formula; system; theory; remark; result
non-crystalline In–Ga–Zn oxide with [In]:[Ga]:[Zn] = 1:1:4; "O atom (bonded to 2 Ga and 2 Zn; to 2 Ga and 1 Zn without the defect; 2.80 Å from the defect) at an O vacancy with one H 3.8 Å away (charge -1; as H on metal; the missing O was bonded to 1 In, 1 Ga and 2 Zn; the metals nearest to the vacant site are Zn at 1.6 Å, In at 1.6 Å, Zn at 2.1 Å, Zn at 2.4 Å and Ga at 2.9 Å)"; LAK on r2SCAN geometries; "such values missed their lab check; a learned potential made the glass; it may ionize in a larger cell; metals trap two of the electrons, and in HSE06 such forms are almost never as stable as charge +1"; ¹⁷O quadrupolar coupling constant C_Q 3.20 MHz
Re at the coincidence-lattice interface between Cu(111) and Si-terminated 3C-SiC(111); 1 solute per 0.72 nm², 13:9 surface unit cell match, twist angle 13.9°, SiC strain -1.4% and -1.4%; DFT-r2SCAN; "this method missed its lab check; an idealized interface, with no sites tried inside the SiC; the conductor would break within itself first; includes a transfer of charge that parted faces wouldn't have"; "change in ideal work of separation per segregant atom, Rice-Wang thermodynamic model, segregant on the SiC fracture surface (negative if embrittling) 1.10 eV; shift in the work of separation per unit interface area due to segregation, for cleavage leaving the solute on SiC 0.24 J m-2"
gas-phase oxidative addition WCp2 + NH3 → WH(NH2)Cp2; -; transition-state theory with Eckart tunneling on r2SCAN-D4//ωB97X-D3(BJ); "the same calculation in ωB97M-V missed its lab check on rates; needs a change of spin, so may be far slower; another path, which needs no crossing of spins, may set the rate; may be far slower at low pressure; strong spin-orbit coupling is left out"; "log₁₀ k∞ at 100 °C (singlet PES, k∞ in cm³ molec⁻¹ s⁻¹) -16.9; log₁₀ k∞ at 200 °C (singlet PES, k∞ in cm³ molec⁻¹ s⁻¹) -16.3; log₁₀ k∞ at 300 °C (singlet PES, k∞ in cm³ molec⁻¹ s⁻¹) -15.7; log₁₀ k∞ at 400 °C (singlet PES, k∞ in cm³ molec⁻¹ s⁻¹) -15.3"
Co(tmeda)Cl adsorbed on Co/Si-terminated CoSi2(110); tmeda: tetramethylethylenediamine; rev-vdW-DF2; "this method missed its lab check; some starts fell apart, so it may be short-lived"; formation energy with Co(s), CH4(g), NH3(g), HCl(g) and H2(g) as reference species 3.15 eV
reactant-side complex of the gas-phase abstraction Ta(N(CH3)2)5 + OH = Ta(CH3NCH2)(N(CH3)2)4 + H2O; doublet state; ωB97X-D3(BJ); -; "distance between the C and H atoms whose bond is broken in the reaction 1.10 Å; Mayer bond order for the carbon–hydrogen bond that undergoes cleavage in the reaction 0.94; d(O–H) for the bond formed by the reaction 2.24 Å; Mayer bond order of the new O–H bond made by the reaction 0.00"
reaction Hf(CH3)Cp2* → HfCp2* + CH3* on Hf/N-terminated HfN(100); -; optB88-vdW//rev-vdW-DF2; "the same calculation in rev-vdW-DF2 missed its lab check; the saddle has no imaginary mode on a rigid slab"; activation barrier relative to the adsorbed reactant 0.42 eV
vacancy on the C site near the SiO2-on-4H-SiC(1-100) interface; 0.2 Å into the 4H-SiC from interface 1, at a site bonded to 1 O + 3 Si, Fermi level at the VBM of 4H-SiC, against graphite; DFT-r2SCAN; "one site in one model; the defect moves or rebonds away from this site; its rebonding leaves an atom further out short of a bond; not checked against measurements"; "formation energy (q = +1) -3.36 eV; formation energy (q = 0) -2.22 eV; formation energy (q = -1) 1.11 eV"
non-crystalline In–Ga–Zn oxide with [In]:[Ga]:[Zn] = 5:1:6; "O atom (neighbours Ga at 1.92 Å (which has 5 O), Zn at 1.96 Å (4 O), In at 2.09 Å (4 O); 2.94 Å from the defect) at an O vacancy with one H 3.5 Å away (charge 0; as H on metal; the missing O was bonded to 3 In; the metals nearest to the vacant site are In at 2.0 Å, In at 2.3 Å, In at 2.5 Å, In at 2.8 Å and Zn at 3.4 Å)"; LAK on r2SCAN geometries; "not checked against measurements; a learned potential made the glass; it may ionize in a larger cell; this form is never the stable one in HSE06"; "¹⁷O isotropic hfcc -33.0 MHz; principal value of A(¹⁷O) with the smallest magnitude -24.2 MHz; ¹⁷O hyperfine principal value (intermediate in magnitude) -24.4 MHz; principal ¹⁷O hyperfine coupling constant of largest magnitude -50.5 MHz"
a-Si3N4 surface at coverages of 4.3 nm⁻² for NH2 and 4.3 nm⁻² for NH; etch step (*N)2(*NH)Si(NH2) + HF(g) → (*N)(*NH)SiF(NH2) + *NH (HF breaking the Si-N back bond (to *N)), Si center with Si-N distances of 1.71, 1.71, 1.81 and 1.85 Å before reaction, 1.85 Å bond cleaved, 1.16 nm² simulation cell; r2SCAN+rVV10; "this method missed its lab check on barriers; a higher saddle may lie on the way; its edge-sharing tetrahedra may be unusually reactive; one patch of a glass that a learned potential made; one site of one small amorphous model; the surface is metastable, as it has a lower form"; "activation barrier relative to the adsorbed reactants 1.26 eV; ΔE‡ measured from the separated reactants 0.32 eV; reverse barrier height 2.60 eV; overall Ea (max. rise from any state to a later state) 1.26 eV"
amorphous In-Ga-Zn oxide (In:Ga:Zn = 4:1:1); "In atom (bonded to 4 O; to 5 O without the defect; 3.33 Å from the defect) at interstitial H (charge -1; as a hydroxyl; nearest metals In at 2.5 Å, In at 2.7 Å, In at 2.8 Å, In at 3.2 Å and In at 3.3 Å)"; LAK on r2SCAN geometries; "such values missed their lab check, which had only other elements; a learned potential made the glass; metals trap two of the electrons, and in HSE06 such forms are almost never as stable as charge +1; includes a lasting rearrangement of the glass"; ¹¹⁵In quadrupole coupling C_Q (eQV_zz/h) -248 MHz
InAlP2 (P-4m2) with Be on 12.5% of the Al sites (1.4×10²¹ cm⁻³); ordered alloy, periodic array of neutral dopants, at the undoped r2SCAN lattice, no spin-orbit coupling; LAK on r2SCAN geometries; the same calculation in HSE06 missed its lab check; "calculated Δ(EC − EV) of the pristine host with the same density p of jellium-compensated holes 0.048 eV; hole optical effective mass (undoped host, same hole concentration, jellium background) 0.740 m₀; unscreened plasmon energy of the undoped host at matched hole density in a homogeneous neutralizing background 1.59 eV"
SiCl4 adsorbed on Si-terminated TaSi2(10-12) precovered with 6.5 CH3 per nm²; 1.53 nm² cell; rev-vdW-DF2; the surface itself rearranges; "net QTAIM charge on the adsorbate -0.01 e; adsorbate-induced work function change -0.03 eV; highest harmonic vibrational frequency of the adsorbate 596 cm-1"
a single Co adatom on Cu(111) with Ir in a quarter of its top layer; -; transition-state theory on RPBE with r2SCAN+rVV10's prefactor; "not checked against measurements; the added element's arrangement is assumed"; "hopping rate per path in the easiest direction at 25 °C 31 s⁻¹; hopping rate per path in the easiest direction at 100 °C 5000 s⁻¹; hopping rate per path in the easiest direction at 250 °C 1.6e+06 s⁻¹; hopping rate per path in the easiest direction at 400 °C 3.9e+07 s⁻¹"
(0001)-oriented α-Al2O3 with a hydroxylated surface, 15.3 bridge-bonded OH per nm²; "reaction O-AlMe(OiPr)* + H2O → O-Al(OH)(OiPr)* + CH4 (co-reactant's ligand exchange; following O-H* + AlMe2(OiPr) → O-AlMe(OiPr)* + CH4; the grafted Al is bonded to one O and one OH of the surface), in-plane supercell area 1.37 nm²"; HSE06-D3(BJ)//r2SCAN+rVV10; not checked against measurements; energy change from the separated reactants to the separated products, at the energetically preferred site found -1.63 eV
4H-CSi; F interstitial next to Ti incorporated on the Si sublattice, 4H polytype, charge 0, spin 1/2, on the quasi-cubic site of Si, about Cs symmetry, nucleus: C with 4 Si at 1.86 to 1.89 Å, 3.89 Å from the atom with the most spin, mean of 2 alike; DD-PBE0 on HSE06 geometries; this charge is never the stable one; "isotropic ¹³C hyperfine coupling constant 13.4 MHz; b(¹³C) (where A∥ = a + 2b) 0.96 MHz; Voronoi atomic spin population ρ 0.010 electrons"
the reactant complex of the gas-phase reaction MoH2Cp2 + SiCl(OSiH3)3 → MoHCp2Cl + SiH(OSiH3)3; "singlet; second reactant: a molecular model of a chloride; surface modeled: silica"; PBE0-D3(BJ)//ωB97X-D3(BJ); not checked against measurements; ΔH_298 with respect to the isolated reactants -33.8 kJ/mol